[r²SCAN] K₄H₂ClBr (P2/m), at a pressure of 6 GPa: static permittivity = 4.5
[LDA (VWN)] Ce₂PdZnO₆ (R3̄): theoretical band gap = 0.00 eV
[HSE06] CaGaAlSe4 (Cmcm): mean electron mass = 0.22 electron masses
[MACE-MPA-0 (machine-learned potential)] MgSc₂SiO₆ (R3̄): lowest optical phonon at the zone centre (negative if imaginary) = 222.4 cm⁻¹
[r²SCAN] BaCuGaSn₂ (I4mm): resistivity times mean free path, ρλ (along c) = 31.71 10⁻¹⁶ Ω m²
[HSE06] MgZn₅S₄Te₂ (P3m1): theoretical band gap = 1.22 eV
[PBEsol on HSE06 bands with spin–orbit coupling] ordered CdS₀.₅Se₀.₅ (P3m1): electron mobility at 300 K (mean over directions) = 506.7 cm²/(V s), electron mobility at 300 K (in the basal plane) = 513.8 cm²/(V s), electron mobility at 300 K (along c) = 492.6 cm²/(V s), hole mobility at 300 K (mean over directions) = 44.47 cm²/(V s), hole mobility at 300 K (in the basal plane) = 58.69 cm²/(V s), hole mobility at 300 K (along c) = 16.03 cm²/(V s)
[r²SCAN] RbLiZnS₂ (C2/c), +1.5% biaxial strain parallel to (100): lattice constant a = 7.481 Å, lattice constant b = 11.34 Å, lattice constant c = 6.422 Å, density = 3.254 g/cm³, mean distance to the nearest neighbour = 2.597 Å, shortest distance from Zn to its first shell of neighbours = 2.367 Å
[r2SCAN+SOC] PbGe₂Si₅ (Pmm2): energy of formation = 0.16 eV per atom
[rev-vdW-DF2] InBi (P4/nmm), +2.4% biaxial strain in (001), no Poisson relaxation (remark: doubtful): density of states within about 0.2 eV of the Fermi level = 0.327 states/eV per atom
[PBEsol] RbAuO₂ (Cmcm): highest zone-centre vibration of the computed cell = 600.8 cm⁻¹
[OFR2] AgAl3 (P2/c): volume = 16.2 Å³ per atom
[r²SCAN] Sn3Cd2HgTe6 (P3m1): volume = 40.2 Å³ per atom
[LDA] CsSbCl₆ (R3̄), +2.4% biaxial strain in (0001), no Poisson relaxation: theoretical smallest direct gap = 1.547 eV
[PBEsol] ordered Rb₀.₈K₀.₂H (R3̄m), -3% biaxial strain parallel to (0001): lowest optical phonon at the zone centre (negative if imaginary) = 34.61 cm⁻¹, mean electronic relative permittivity = 2.990, long-wavelength refractive index (mean over directions) = 1.729, birefringence (extraordinary less ordinary index) = 0.006
[vdW-DF-cx] Ti₃Rh₂Pd (P4/mmm): net moment = 0.11 μB per atom